Task: estimate the RPBE//rev-vdW-DF2 result for the reaction Mo(NH2)Br* → Mo(HBr)(NH)* on Mo/N-terminated β-Mo2N(001) (remark: this method puts whole depositions too far uphill; the program warned about an electronic state).
Answer: ΔE_rxn (species adsorbed separately) 2.54 eV

Q: What does HSE06 + transition-state theory with r2SCAN prefactors give for O vacancy in amorphous In–Ga–Zn–O with a cation ratio In:Ga:Zn of 1:2:1 (sample average) (remark: a learned potential made the glass; not checked against measurements)?
A: The common logarithm of the defect's effective diffusion coefficient in cm² s⁻¹, 100 °C, E_F = E_C, trapping at charge 0 included is -23.2, the common logarithm of the defect's effective diffusion coefficient in cm² s⁻¹, 200 °C, E_F = E_C, trapping at charge 0 included is -18.5, the common logarithm of the defect's effective diffusion coefficient in cm² s⁻¹, 300 °C, E_F = E_C, trapping at charge 0 included is -15.6 and the common logarithm of the defect's effective diffusion coefficient in cm² s⁻¹, 400 °C, E_F = E_C, trapping at charge 0 included is -13.5.

Q: What does DFT (r2SCAN) give for O_i migration in Mo3Si [Pm-3n] (at the top of the highest barrier on the 3D diffusion pathway, 4 Mo and 1 Si neighboring O)?
A: The minimum O-Mo distance is 1.93 Å, the minimum O-Si distance is 2.12 Å, the O offset from the nearest ideal Mo position is 1.58 Å and the jump length of O is 1.43 Å.

Q: What does r2SCAN+rVV10 give for a C atom (in C3H6O; bonded to O and 2 C, and to C of the surface) of reacted acetone (turned into C4H9O (with CH3 from the slab, on Si)) on trimethylsilylated α-cristobalite SiO2(101) (2.4 OSiMe3/nm², 2.4 OH/nm²) (θ = 0.61 nm⁻²) (remark: one of several forms of this termination; other products may be lower)?
A: The d(C–O) is 1.44 Å, the C-C bond distance is 1.52 Å, the C–C bond distance to the substrate surface is 1.52 Å and the perpendicular height above the outermost heavy atom of the adsorbate-free substrate is -0.8 Å.

Task: estimate the LAK + Boltzmann transport with a constant mean free path result for A15 V3Ir [Pm-3n] (r2SCAN structure) (remark: the same calculation in r2SCAN missed its lab check; the mean Hall coefficient's sign depends on the scattering that is assumed).
Answer: low-field ordinary Hall constant at 295 K (positive if hole-like) -0.738 ×10⁻¹⁰ m³/C

Q: What does DFT (r2SCAN) give for an O atom (bonded to 1 In and 3 Zn; 3.22 Å from the defect) at interstitial H (charge +1; as a hydroxyl; nearest metals Ga at 2.5 Å, Zn at 2.5 Å, Zn at 2.7 Å, Ga at 2.7 Å and Ga at 2.8 Å) in amorphous InGaZnO4 (remark: not checked against measurements; a learned potential made the glass; includes a lasting rearrangement of the glass; without the cell's charged background, about 0.2 eV higher per unit of positive charge; with the core hole its sign may differ)?
A: The O 1s XPS binding energy shift (initial-state approximation) referenced to the mean of all O sites in the defect-free film is -0.09 eV and the O 1s BE shift (initial state only, same atom, defective minus pristine) is -0.41 eV.

Task: estimate the LAK on r2SCAN geometries result for an O atom (bonded to 1 Ga and 3 Zn; 3.40 Å from the defect) at an O vacancy holding one H (charge -1; as H on metal; the missing O was bonded to 3 In; nearest metals In at 1.4 Å, In at 2.1 Å, In at 2.3 Å, Zn at 2.9 Å and Zn at 3.3 Å) in amorphous 4:2:3 indium-gallium-zinc oxide (remark: such values missed their lab check; a learned potential made the glass; it may ionize in a larger cell; metals trap two of the electrons, and in HSE06 such forms are almost never as stable as charge +1).
Answer: electric quadrupole coupling constant C_Q of the O-17 nucleus -3.61 MHz

Task: estimate the CCSD(T)//ωB97X-D3(BJ) result for gaseous HfOI2 (name: diiodooxohafnium) (remark: not checked against measurements).
Answer: vertical IP 9.94 eV, adiabatic ionisation energy 9.43 eV and adiabatic electron affinity (AEA) 2.29 eV